Calculated properties

ErSm3O6 (R-3) was studied in HSE06 hybrid DFT (remark: 4f levels left out), where its computed VBM–CBM gap equals 5.6 eV.